Formula  Space group  Case  Theory  Remark  Result
gaseous Rh(O)H2⁺  -  triplet, rearranged, cation of: dihydridooxorhodium  ωB97M-V//ωB97X-D3(BJ)  the singlet is spin-contaminated, so the true gap is probably about twice this  electronic energy of the singlet relative to the triplet 0.37 eV
gas-phase dissociative ionization e⁻ + InMe(nPr) → InMe⁺ + nPr + 2 e⁻  -  -  PBE0-D3(BJ)//ωB97X-D3(BJ)  not checked against measurements  thermochemical threshold energy at 0 K 8.21 eV
(211) twin boundary in rutile SnO2  -  -  HSE06  from thin grains and few k-points, so it can be tenths of an eV off  calculated band gap 2.19 eV; highest occupied level relative to the bulk valence band maximum 0.58 eV; lowest empty level relative to the bulk conduction band minimum -0.13 eV
reaction CH$_{3}$C(CH)O(a) → CH$_{3}$C(C)O(a) + H(a) on RhSi(011) in the MnP structure with Si termination (axes b < a < c)  -  -  r2SCAN+rVV10//rev-vdW-DF2  not checked against measurements  reaction energy (each species adsorbed separately) 0.82 eV
bare W(110)  -  reaction MoO2Cl2 → MoO2Cl2* (between the inhibitors) at a full inhibitor layer of pyridine (bound by pyridine → C5H4N* + ½ H2; 4.7 per nm²), less one molecule per cell,, 1.48 nm² cell, gas at 10 Pa  transition-state theory on r2SCAN+rVV10  not checked against measurements; from a constrained structure, not a true saddle; the inhibitors move aside, over an unknown barrier; the top may be a constrained point on the way into the layer; with estimated vibrations  log10 of the net rate per site in s⁻¹, ignoring competing reactions (250 °C) -0.2; log10 of the net rate per site in s⁻¹, ignoring competing reactions (400 °C) 2.8; log10 of the net rate per site in s⁻¹, ignoring competing reactions (550 °C) 4.0
dissociation of adsorbed HCOOH into adsorbed COOH and H on Rh(211)  -  -  optB88-vdW//rev-vdW-DF2  not checked against measurements  reaction energy (each species adsorbed separately) -0.51 eV
BaCuAs  P63/mmc  r2SCAN structure  LAK  without dispersion, so weakly bound layers or chains may lie too far apart; its Fermi surface is small, so slight doping could change this greatly; it has a gap, or nearly one, in some functional, so may be no metal  mean Fermi velocity 3.04 ×10⁵ m/s
amorphous-phase SiO$_{2}$  -  reaction Si-O + CH3OH → Si-OCH3 + H-O of one molecule with one Si-O bond, one bond selected for low E$_{product}$, r = 1.62 Å, θ(Si–O–Si) = 143°, nearest neighbors of attacked Si: 4 O, of leaving O: 2 Si  PBE0-D3(BJ) on r2SCAN+rVV10 geometries  not checked against measurements; a learned potential made the glass  energy of the molecule beside the bond before it reacts (relative to the free gas and the empty glass) -0.39 eV
InGaZnO$_{4}$ with an amorphous structure  -  In atom (with a share of the trapped electrons; neighbours O at 2.06, 2.31, 2.31 and 2.38 Å; nearest metal Zn at 2.86 Å; 1.63 Å from the defect) at an O vacancy (charge 0; the missing O was bonded to 3 In and 1 Zn; nearest metals Zn at 1.6 Å, In at 1.6 Å, In at 2.3 Å, In at 2.5 Å and Ga at 3.6 Å)  LAK ΔSCF on r2SCAN geometries  not checked against measurements; a learned potential made the glass  core-level In 3d binding-energy shift (relative to its element's mean in the defect-free film) 0.14 eV
the gas-phase ion-pair formation e⁻ + ZrCl4(NHMe2) → ZrCl3(NHMe2)⁺ + Cl⁻ + e⁻  -  -  r2SCAN-D4//ωB97X-D3(BJ)  not checked against measurements  thermochemical threshold energy at 0 K 7.06 eV
wurtzite Al$_{0.67}$Sc$_{0.33}$N(0001) film sandwiched between two Al(111) electrodes under short-circuit boundary conditions  -  8 cation planes thick, ordered alloy with zigzag chains of the rarer cation, fcc Al strained to fit the film, abrupt single-domain model, with 2/3 N added for each outermost cation at its top interface  PBEsol on r2SCAN+rVV10 geometries  not checked against measurements; an electrode reconstructed  difference between the polarities in the two interfaces' mean electron barrier (polarized up minus down) -0.03 eV; energy difference between the polarities (polarized up minus down) -0.16 J/m²
dissociation of Mo(H$_{2}$O)N* into MoN* and H$_{2}$O* on Mo/N-terminated β-Mo$_{2}$N(001)  -  -  RPBE//rev-vdW-DF2  this method puts whole depositions too far uphill  reaction energy (each species adsorbed separately) 0.41 eV
Be–Na pair (neutral atoms, isolated)  -  lowest unrestricted SCF solution located  scalar-relativistic r2SCAN  -  expectation value of S² (0.6 Å apart) 0.75; expectation value of S² (0.7 Å apart) 0.76; expectation value of S² (0.8 Å apart) 0.76; expectation value of S² (0.9 Å apart) 0.77; expectation value of S² (1 Å apart) 0.77; expectation value of S² (1.1 Å apart) 0.77
TaCl$_{5}$* + AlI$_{3}$* -> AlClI$_{3}$* + TaCl$_{4}$* on Al-terminated Al$_{3}$Ta (110)  -  -  rev-vdW-DF2  this method missed its lab check; the path may rise further; a much lower path may exist; only an estimate, as no saddle converged; further bonds break past the saddle  activation barrier from the separately adsorbed reactants 1.45 eV
(0001) surface of β-Si$_{3}$N$_{4}$ bearing 6.0 NH$_{2}$ and 6.0 NH per square nanometer  -  band of the symmetric N-C stretch of CH3 bonded to N (mixed with the rock of CH3 bonded to N; one mode per cell) at the reacting site after the step N-H* + SiMe2(NMe2)2 → N-SiMe2(NMe2)* + HNMe2, A$_{cell}$ = 1.5 nm²  rev-vdW-DF2  not checked against measurements; the product may have lower forms  infrared intensity (per cell, field normal to the surface) 16 km/mol
amorphous In-Ga-Zn oxide (In:Ga:Zn = 5:1:3)  -  O atom (bonded to 1 In, 1 Ga and 1 Zn at 1.77 to 2.18 Å), defect-free, quenched sample 1  LAK on r2SCAN geometries  such values missed their lab check; a learned potential made the glass  quadrupole coupling C_Q of ¹⁷O 3.93 MHz
tungstenite (tungsten disulfide)  P6$_{3}$/mmc  Ce$_\text{W}$  HSE06  not checked against measurements  zero phonon line (electron capture at charge -1) 0.84 eV; relaxation energy (electron capture at charge -1) 0.03 eV; emission peak if radiative (electron capture at charge -1) 0.81 eV; emission width at 300 K (electron capture at charge -1) 0.09 eV
scission of the Si-N bond of Si(OH)$_{3}$-N(SiH$_{3}$)$_{2}$ (a Si3N4 model cluster) by HF$_{2}$⁻ in aqueous solution  -  3 extra explicit H2O, [etchant] = 1 M, associative alternative to the lowest pathway found  r2SCAN-D4/SMD//B3LYP-D4  this method missed its lab check; ωB97M-V's Si-N barriers are far below those from measured etch rates  Gibbs energy barrier at 25 °C (largest rise from the reactants or any minimum reached first) 65.0 kJ/mol
the Σ53 (6-41)[11-2] symmetric tilt grain boundary in CsCl-type RhAl  -  -  LAK + Landauer transport  the same calculation in r2SCAN missed its lab check on pure metals' clean boundaries  specific resistance 3.77 fΩ m²; mean electron reflection probability 60.8 %; Landauer conductance per area 0.1611 ×10¹⁵ S/m²
HCl-mediated splitting of the Y–O bond in the Y(OH)$_{2}$(H$_{2}$O)-OSi(OH)$_{3}$ cluster model of yttrium silicate in aqueous media  -  3 more waters included explicitly, 1 mol dm⁻³ etchant with its components already associated, metal first takes up the new ligand  r2SCAN-D4/SMD//B3LYP-D4  this method missed its lab check; the metal has fewer neighbors than in many solids, so may react far more easily than its film; the metal may hold too few waters; ωB97M-V's barriers on metals are below measured ones; forms with a further bridge, which can be much lower, were left out  Gibbs energy barrier at 25 °C (largest rise from the reactants or any minimum reached first) 32.7 kJ/mol; log10 of the Eyring rate per bond in s⁻¹ (25 °C, 1 mol/L of preassociated etchant) 7.1
dissociation of adsorbed CH$_{3}$CH(CH$_{3}$)NH into adsorbed CH$_{3}$CH(CH$_{3}$)N and H on the Al/Ni-terminated NiAl(110) surface  -  -  rev-vdW-DF2  not checked against measurements  reaction energy (each species adsorbed separately) -0.22 eV
La2BiO2  I4/mmm  r2SCAN structure  LAK  -  product ρλ of resistivity and mean free path (constant mean free path, along a) 19.1 ×10⁻¹⁶ Ω m²; product ρλ of resistivity and mean free path (constant mean free path, along c) 19300 ×10⁻¹⁶ Ω m²; product ρλ of resistivity and mean free path (constant mean free path, from the conductivity's mean over directions) 28.7 ×10⁻¹⁶ Ω m²
a-In–Ga–Zn–O with cation ratio In:Ga:Zn = 10:1:1  -  O atom (bonded to 3 In and 1 Zn; 3.74 Å from the defect) at an O vacancy (charge +2; the missing O was bonded to 3 In and 1 Zn; nearest metals In at 2.5 Å, In at 2.5 Å, In at 2.6 Å, Zn at 2.7 Å and In at 3.3 Å)  r2SCAN  such values missed their lab check; a learned potential made the glass  quadrupole coupling C_Q of ¹⁷O -1.11 MHz; field-gradient asymmetry η 0.68
alpha-alumina  R$\bar{3}$c  Ag$_\text{i}$, at the energy minimum of the migration path  HSE06  a rival form or path lies close; not checked against measurements  relaxation volume (charge +2, Fermi level at the valence band top) 21.6 Å³; relaxation volume (charge +2, Fermi level at the conduction band bottom) 38.0 Å³